Computed values

Task: estimate the WC result for neutral antisite Mn on the Pt sublattice (site 1 of 4) in intermetallic La₂MnPt₉ [P4/mmm] (24-atom supercell, elemental reference states) (remark: doubtful: it includes the strain energy of another functional's geometry).
Answer: formation energy -0.38 eV

Q: What does r2SCAN+rVV10 give for neutral antisite Ge on the Co sublattice in La₅Co₂Ge (lanthanum cobalt germanide) [Fmmm] (32-atom supercell, elemental reference states)?
A: The formation energy is -2.45 eV.

Q: What does r2SCAN give for the (110) surface plane of Ag₂CdSiSe₂Te₂ [Fmm2] (12.1 Å thick) (remark: doubtful: the cells may differ in a second way, such as a distortion that only some of them made, so their differences needn't come from the stated change)?
A: The surface energy is 0.45 J/m².

Task: estimate the PBEsol result for intermetallic MnFeIr₄Ga₈ [C2/m].
Answer: mean distance from Mn to its 14 nearest neighbours 2.754 Å and mean distance from Fe to its 14 nearest neighbours 2.739 Å

Q: What does r2SCAN+D3(BJ) give for a neutral Sn-site vacancy in VSnS₃Te [P3m1] (calculated in a cell of 24 atoms)?
A: The largest spin moment on one atom is 1.356 μB.

Q: What does HSE06 give for an In atom occupying a Zr lattice site in rock-salt ZrN (substituted fraction x = 1/16)?
A: The density of states within about 0.4 eV of the Fermi level is 0.251 states/eV per atom.

Task: estimate the MACE-MPA-0 (machine-learned potential) result for Zr₂VN₃ (zirconium vanadium nitride) [Immm].
Answer: formation energy -1.45 eV per atom

Q: What does GAM give for a neutral Ti interstitial in TiBr2 [C2/m] (36-atom cell)?
A: The net spin moment of the cell is 2.078 μB and the largest spin moment on one atom is 1.698 μB.